Computed values

Ni_W at the (114)[1-10] symmetric tilt grain boundary in C11b WSi2 (area per solute atom of 0.82 nm²) was studied in r2SCAN (remark: not checked against measurements), where its energy of the solute at its most stable segregation site minus that on a substitutional site in bulk WSi2 equals -1.96 eV.
Ru substituting for Si at the coincidence interface of tetragonal WSi2(110) with Ti-terminated TiN(111) (substituting on the most open Si site, one solute atom per 0.71 nm², matched at 4:9 surface cells, rotated by 0.2°, TiN strained by 1.2% and 0.4%) was studied in r2SCAN (remark: not checked against measurements; an idealized interface, with no sites tried inside the TiN), where its bulk-to-segregation-site energy difference for the solute, substitutional in bulk WSi2 as reference (negative = exothermic segregation) equals -2.50 eV.